MnCu$_3$Al$_4$ intermetallic [#123], (110) facet, d$_{slab}$ = 4.1 Å by DFT (r2SCAN) → mean distance to the nearest neighbour 2.508 Å, distance between the film's outermost nuclei 2.352 Å, shortest distance between two atoms 2.445 Å
Sr2Au4AgZn3 [P-4m2], neutral Au vacancy (site 3 of 3), 30-atom cell by DFT (r2SCAN) → density of states within about 0.4 eV of the Fermi level 0.382 states/eV per atom
Mo$_3$VS$_5$Se$_3$ [#6], neutral vanadium on the selenium site (site 2 of 3), simulation box of 24 atoms by rVV10 → density of states within about 0.4 eV of the Fermi level 0.245 states/eV per atom, spin polarisation near the Fermi level 3.46 %, net spin moment of the cell 0.784 μB, largest spin moment on one atom 0.522 μB
SrCaPdGa intermetallic [#38] by r²SCAN+SOC (remark: doubtful: it includes the strain energy of another functional's geometry) → formation energy -0.59 eV/atom